First-principles data

wurtzite GaAs [P63mc], (10-10) surface, 3.4 Å film by RPBE+D3 -> ionization potential (IP) 5.1 eV [measured: GaAs (F-43m): ionisation energy 5.5 eV (photoemission threshold)]
GeSiN₂O [Cc], (010)-oriented surface, 5.7 Å thick by HSE06@PBE -> ionization potential (IP) 7.3 eV
WMoSe4 [Pmmn], sheet, 2 layers by DFT-LDA -> ionization potential (IP) 5.3 eV
Sb₂SSeTe [Pm], 2D form, 2-layer by r²SCAN+D3(BJ) (remark: doubtful) -> ionization potential (IP) 4.9 eV